amorphous multicomponent oxide with In, Ga and Zn cations in a mole ratio of 10:1:1, In atom (bonded to 5 O; to 6 O without the defect; 3.40 Å from the defect) at interstitial H (charge -1; as H on metal; nearest metals In at 1.8 Å, In at 2.6 Å, In at 2.9 Å, In at 3.0 Å and In at 3.1 Å) | r2SCAN (remark: such values missed their lab check, which had only other elements; a learned potential made the glass; the structure isn't a minimum in HSE06; usually not the lowest form at this charge) | quadrupole coupling C_Q of ¹¹⁵In: -198 MHz | field-gradient asymmetry η: 0.88
amorphous In-Ga oxide (In:Ga = 2:1), In atom (bonded to 5 O at 2.03 to 2.18 Å), defect-free, quenched sample 5 | HSE06 on r²SCAN geometries (remark: such values missed their lab check, which had only other elements; a learned potential made the glass) | quadrupole coupling C_Q of ¹¹⁵In: -178 MHz
a-In-Ga-O (cation ratio In:Ga = 3:1), In atom (bonded to 5 O; to 6 O without the defect; 2.57 Å from the defect) at an O vacancy (charge 0; the missing O was bonded to 3 In and 1 Ga; nearest metals In at 1.5 Å, In at 2.4 Å, Ga at 2.5 Å, In at 2.6 Å and In at 2.8 Å) | LAK on r²SCAN geometries (remark: such values missed their lab check, which had only other elements; a learned potential made the glass; it may ionize in a larger cell; includes a lasting rearrangement of the glass) | quadrupole coupling C_Q of ¹¹⁵In: 213 MHz
a-In-Ga-O (cation ratio In:Ga = 1:5), In atom (bonded to 4 O; 3.30 Å from the defect) at interstitial H (charge -1; as a hydroxyl; nearest metals Ga at 2.5 Å, Ga at 2.5 Å, Ga at 2.6 Å, Ga at 2.6 Å and Ga at 2.9 Å) | r2SCAN (remark: such values missed their lab check, which had only other elements; a learned potential made the glass; metals trap two of the electrons, and in HSE06 such forms are almost never as stable as charge +1; includes a lasting rearrangement of the glass) | quadrupole coupling C_Q of ¹¹⁵In: -229 MHz | field-gradient asymmetry η: 0.53
amorphous multicomponent oxide with In, Ga and Zn cations in a mole ratio of 3:1:1, In atom (bonded to 6 O; 2.59 Å from the defect) at interstitial H (charge +1; as a hydroxyl; nearest metals In at 2.4 Å, Zn at 2.5 Å, Zn at 2.6 Å, In at 2.6 Å and In at 2.6 Å) | HSE06 on r²SCAN geometries (remark: such values missed their lab check, which had only other elements; a learned potential made the glass) | quadrupole coupling C_Q of ¹¹⁵In: 144 MHz
amorphous In-Zn oxide (In:Zn = 5:1), In atom (bonded to 6 O at 2.09 to 2.38 Å), defect-free, quenched sample 6 | r2SCAN (remark: such values missed their lab check, which had only other elements; a learned potential made the glass) | quadrupole coupling C_Q of ¹¹⁵In: 291 MHz | field-gradient asymmetry η: 0.69
a-In-Ga-O (cation ratio In:Ga = 1:2), In atom (bonded to 6 O; 3.82 Å from the defect) at an O vacancy (charge 0; the missing O was bonded to 1 In and 2 Ga; nearest metals In at 1.7 Å, Ga at 1.8 Å, Ga at 2.8 Å, Ga at 3.1 Å and In at 3.3 Å) | r2SCAN (remark: such values missed their lab check, which had only other elements; a learned potential made the glass; includes a lasting rearrangement of the glass) | quadrupole coupling C_Q of ¹¹⁵In: -301 MHz | field-gradient asymmetry η: 0.58
amorphous In-Zn oxide (In:Zn = 2:1), In atom (neighbours O at 2.04, 2.12, 2.14 and 2.36 Å; H at 1.81 Å; nearest metal In at 3.09 Å; 1.81 Å from the defect) at an O vacancy holding one H (charge +1; as H on metal; the missing O was bonded to 3 In; nearest metals In at 2.0 Å, In at 2.3 Å, In at 2.4 Å, In at 3.1 Å and In at 3.2 Å) | r2SCAN (remark: such values missed their lab check, which had only other elements; a learned potential made the glass; the structure isn't a minimum in HSE06) | quadrupole coupling C_Q of ¹¹⁵In: -181 MHz | field-gradient asymmetry η: 0.63
amorphous multicomponent oxide with In, Ga and Zn cations in a mole ratio of 2:1:3, In atom (bonded to 6 O; 3.10 Å from the defect) at an O vacancy (charge +2; the missing O was bonded to 1 In and 3 Zn; nearest metals Zn at 1.9 Å, Zn at 2.1 Å, In at 2.5 Å, Zn at 2.6 Å and Zn at 3.1 Å) | HSE06 on r²SCAN geometries (remark: such values missed their lab check, which had only other elements; a learned potential made the glass) | quadrupole coupling C_Q of ¹¹⁵In: 151 MHz
non-crystalline InGaZnO4 formed by cooling at 3 kelvin per picosecond, In atom (neighbours O at 2.17, 2.17, 2.20, 2.23 and 2.34 Å; H at 1.93 Å; nearest metal Ga at 3.05 Å; 1.93 Å from the defect) at an O vacancy holding two H (charge +2; as one H on metal and a hydroxyl; the missing O was bonded to 2 In and 2 Zn; nearest metals In at 2.1 Å, In at 2.1 Å, Zn at 2.2 Å, Zn at 2.5 Å and Ga at 3.4 Å) | LAK on r²SCAN geometries (remark: such values missed their lab check, which had only other elements; a learned potential made the glass) | quadrupole coupling C_Q of ¹¹⁵In: 264 MHz | field-gradient asymmetry η: 0.01
amorphous In-Ga-Zn oxide (In:Ga:Zn = 4:1:1), In atom (neighbours O at 2.09, 2.10, 2.20 and 2.25 Å; H at 1.75 Å; nearest metal In at 3.18 Å; 1.75 Å from the defect) at an O vacancy holding one H (charge -1; as H on metal; the missing O was bonded to 4 In; nearest metals In at 1.6 Å, In at 2.0 Å, In at 2.3 Å, In at 2.7 Å and In at 3.8 Å) | HSE06 on r²SCAN geometries (remark: such values missed their lab check, which had only other elements; a learned potential made the glass; it may ionize in a larger cell; metals trap two of the electrons, and in HSE06 such forms are almost never as stable as charge +1) | quadrupole coupling C_Q of ¹¹⁵In: -356 MHz | field-gradient asymmetry η: 0.66
amorphous multicomponent oxide with In, Ga and Zn cations in a mole ratio of 5:1:3, In atom (bonded to 5 O; 3.79 Å from the defect) at interstitial H (charge +1; as a hydroxyl; nearest metals Ga at 2.5 Å, In at 2.6 Å, In at 2.6 Å, In at 2.9 Å and In at 3.1 Å) | r2SCAN (remark: such values missed their lab check, which had only other elements; a learned potential made the glass) | quadrupole coupling C_Q of ¹¹⁵In: 324 MHz | field-gradient asymmetry η: 0.89
amorphous In-Ga-Zn oxide (In:Ga:Zn = 3:2:1), In atom (bonded to 5 O at 2.08 to 2.20 Å), defect-free, quenched sample 4 | r2SCAN (remark: such values missed their lab check, which had only other elements; a learned potential made the glass) | quadrupole coupling C_Q of ¹¹⁵In: 156 MHz | field-gradient asymmetry η: 0.76
amorphous In-Ga-Zn oxide (In:Ga:Zn = 2:1:2), In atom (bonded to 5 O; 3.96 Å from the defect) at an O vacancy holding one H (charge +1; as H on metal; the missing O was bonded to 2 In and 1 Ga; nearest metals In at 2.0 Å, Ga at 2.0 Å, In at 2.1 Å, Ga at 3.2 Å and Zn at 3.6 Å) | r2SCAN (remark: such values missed their lab check, which had only other elements; a learned potential made the glass; includes a lasting rearrangement of the glass; the sign means little, as η is near 1) | quadrupole coupling C_Q of ¹¹⁵In: -150 MHz | field-gradient asymmetry η: 0.90
amorphous multicomponent oxide with In, Ga and Zn cations in a mole ratio of 2:3:1, In atom (bonded to 6 O at 2.07 to 2.40 Å), defect-free, quenched sample 4 | r2SCAN (remark: such values missed their lab check, which had only other elements; a learned potential made the glass) | quadrupole coupling C_Q of ¹¹⁵In: 256 MHz | field-gradient asymmetry η: 0.79
amorphous multicomponent oxide with In, Ga and Zn cations in a mole ratio of 5:1:6, In atom (bonded to 5 O; 3.45 Å from the defect) at an O vacancy (charge 0; the missing O was bonded to 3 In; nearest metals In at 1.5 Å, In at 2.2 Å, In at 2.6 Å, In at 3.5 Å and Zn at 3.5 Å) | r2SCAN (remark: such values missed their lab check, which had only other elements; a learned potential made the glass; includes a lasting rearrangement of the glass) | quadrupole coupling C_Q of ¹¹⁵In: -118 MHz | field-gradient asymmetry η: 0.52